Simulation summary

DFT (r2SCAN) run on Li₃HoSb₂ [P3̄m1, #164] finished: N(E_F) including spin-orbit coupling = 0.02 per eV per atom
r2SCAN+rVV10 run on NaAc₂TaS₆ [R3̄, #148] finished: actinium 6d occupation number per atom = 1.7, actinium 5f occupation number per atom = 0.4, barycentre of the filled part of the Ac 5f band referenced to the valence band edge E_v = -2.72 eV, tantalum 5d occupation number per atom = 3.4, sulfur 3p occupation number per atom = 4.7, barycentre of the filled part of the S 3p band referenced to the valence band edge E_v = -2.37 eV
r2SCAN + SOC run on Na6GaAs3 [P-1] finished: r2SCAN band gap with spin-orbit coupling = 1.11 eV
DFT (r2SCAN) run on Nb₂Ni₂Au [P4/mbm, #127] finished: position of the reflectivity dip = 600 nm, reflectivity at the dip wavelength = 51 %